Calculated properties

At the r2SCAN+rVV10 level, Co_5 on β-Si3N4(10-10) (4.5 NH2 nm⁻² and 4.5 NH nm⁻²) (lowest form found, unreacted with the surface) (remark: this method missed its lab check; rests on an intact structure that is metastable against reacting with the surface; the program warned about an electronic state) shows an E_bind per atom, free-atom reference (positive = stable) of 2.82 eV and a fragmentation energy into adsorbed clusters of 3 and 2 atoms of 2.62 eV.